formula, symmetry, theory, density of states within about 0.4 eV of the Fermi energy [states/eV per atom]
TiAl2, Cmmm, MS-PBEl, 0.458